First-principles data

DFT-r2SCAN gives SrHOI [P63mc] an energy of formation of -2.08 eV/atom.
MACE-MPA-0 (machine-learned potential) predicts that trigonal TiCo$_2$NiSi$_5$ [P3m1] has an energy of formation of -0.50 eV/atom.
RPA@r2SCAN gives tetragonal Zr$_2$VSb [P4/mmm] an energy of formation of -0.37 eV/atom.
AM05 gives TiNb2PtCu6 [P4mm] an energy of formation of -0.06 eV/atom.
DFT (LDA) gives tetragonal ordered Zn$_{0.8}$Cd$_{0.2}$S$_{0.8}$Te$_{0.2}$ [I4/m] (remark: doubtful: it includes the strain energy of another functional's geometry) an energy of formation of -0.45 eV/atom.
DFT-PBEsol predicts that tetragonal SrZnTi$_2$N$_4$ [P4mm] has an energy of formation of -1.05 eV/atom.
rVV10 gives orthorhombic Ti$_2$Br$_5$F [Amm2] an energy of formation of -1.79 eV/atom.
DFT-PBEsol predicts that tetragonal Ba$_2$Lu$_2$O$_5$ [P4/mmm] has an energy of formation of -3.13 eV/atom.
DFT-HSE06 predicts that orthorhombic ordered CsMg$_{0.5}$Cd$_{0.5}$AgS$_2$ [C222] has an energy of formation of -0.96 eV/atom.
DFT-HSE06 predicts that tetragonal ordered Cs$_{0.25}$Rb$_{0.25}$K$_{0.5}$CaAs [I4mm] has an energy of formation of -0.95 eV/atom.
DFT (LDA) gives triclinic ordered Ta$_{1.5}$Nb$_{0.5}$SnSe$_6$ [P1] (remark: doubtful: it includes the strain energy of another functional's geometry) an energy of formation of -0.51 eV/atom.
DFT-PBEsol predicts that CaC2-II [C2/c] has an energy of formation of 0.06 eV/atom. Experimentally, CaC2 (I4/mmm) has a formation enthalpy of -59.1 kJ/mol (298 K).
LAK predicts that orthorhombic ordered In$_{0.8}$Al$_{0.2}$As$_{0.4}$Sb$_{0.6}$ [Imm2] (remark: doubtful: it includes the strain energy of another functional's geometry) has an energy of formation of -0.33 eV/atom.
PET-OMAD-S (machine-learned potential) predicts that Cs2Cd2AsBi [P4mm] has an energy of formation of -0.37 eV/atom.
r2SCAN+rVV10 predicts that cubic CoAu$_3$ [Pm$\bar{3}$m] (remark: not the ground state; doubtful: it includes the strain energy of another functional's geometry) has an energy of formation of 0.11 eV/atom.
DFT-r2SCAN gives PtCu2Al3 [P-3m1] an energy of formation of -0.54 eV/atom.
N12 predicts that Nb3Ti4Ge4 [Immm] (remark: doubtful: it includes the strain energy of another functional's geometry) has an energy of formation of -0.55 eV/atom.
mBEEF gives monoclinic Cu$_4$In$_2$SnSb [Pm] (remark: doubtful: it includes the strain energy of another functional's geometry) an energy of formation of 0.01 eV/atom.
SevenNet-l3i5 (machine-learned potential) gives monoclinic Ti$_2$Ni$_7$ [C2/m] an energy of formation of -0.39 eV/atom.
RPA@r2SCAN gives orthorhombic ZrTi$_2$C [Cmmm] an energy of formation of -0.45 eV/atom.
WC predicts that orthorhombic MgSnSTe [Amm2] (remark: doubtful: it includes the strain energy of another functional's geometry) has an energy of formation of -0.63 eV/atom.
r2SCAN+D3(BJ) predicts that orthorhombic In$_2$B$_4$N$_3$As$_3$ [Amm2] has an energy of formation of 0.35 eV/atom.
optB88-vdW gives orthorhombic CsPo [Pbam] (remark: doubtful: it includes the strain energy of another functional's geometry) an energy of formation of -0.98 eV/atom.
DFT-PBEsol gives cubic Cu$_6$SnMoS$_8$ [F$\bar{4}$3m] an energy of formation of -0.43 eV/atom.